Formula  Symmetry  Method  Computed band gap [eV]
Ba11Cd6Sb12  C2/m  G0W0 with spin-orbit coupling  0.68